First-principles data

| Formula | Space group | System | Functional | Remark | Result |
|---|---|---|---|---|---|
| HgAl2Se4 | C2 | Sn_Al (site 2 of 2), biaxial ε_∥ = +3% on (110), 10% Sn | PBE | doubtful | cell spin magnetic moment 0.906 Bohr magnetons; largest local magnetic moment (spin contribution) 0.144 Bohr magnetons |
| InYAl2N4 | P3m1 | Al_i^{0}, 32-atom host supercell | PBE | - | greatest distance moved by any host atom 0.235 angstrom |
| tetrataenite (NiFe) | - | O_i^{0}, 32-atom host supercell | r²SCAN | doubtful | cell spin magnetic moment 55.91 Bohr magnetons |
| In2GaAs3 | I-4m2 | (100) surface, 6.3 Å film | HSE06 | - | electron affinity (EA) 4.43 eV |
| (001)-oriented trirutile-type Li2TiF6 surface | - | 9.1 Å thin film | SevenNet-l3i5 (machine-learned potential) | - | specific surface energy 0.24 J m⁻² |
| rhombohedral KNbO3 | R3m | Ti substituting for Nb, 1 in 7 | PBE | - | energy of substitution 1.54 eV |
| (110)-oriented HfSnS4 surface | Imma | 7.7 Å thin film | HSE06@PBE | - | electron affinity (EA) 4.94 eV |
| (001)-oriented cubic ScN surface | - | 20.3 Å thin film | PBE0 | - | ionization potential 4.49 eV |
| YSc2InN4 | C2/m | Sc_Y^{0}, pure-element reservoirs, 32-atom supercell | PBE | - | energy of formation -0.38 eV |
| (001)-oriented C38-type MnAlGe surface | - | 17.5 Å thin film | LDA | doubtful: it includes the strain energy of another functional's geometry | specific surface energy 1.69 J m⁻² |
| BiSb3Se3Te3 | Cm | 2D slab, 2 layers thick | PBE+D3(BJ) | - | cleaving energy 0.42 J m⁻² |
| AlSb | F-43m | (110) surface, 8.7 Å film | RPBE | doubtful: it includes the strain energy of another functional's geometry | specific surface energy 0.47 J m⁻² |
| HfTi3O8 | Cm | Bi substituting for Ti (site 1 of 3), 1 in 9 | r²SCAN | - | cell spin magnetic moment 1 Bohr magnetons; largest local magnetic moment (spin contribution) 0.114 Bohr magnetons |
| ScFeCl6 | R3 | sheet, 1 layer | PBEsol | - | largest local magnetic moment (spin contribution) 3.810 Bohr magnetons |
| HfS2 | - | 2D slab | HSE06 | - | computed bandgap 1.98 eV |
| (11-20)-oriented ordered InAs0.5Sb0.5 surface | P3m1 | 4.5 Å thin film | PET-OMat-S (machine-learned potential) | - | specific surface energy 0.29 J m⁻² |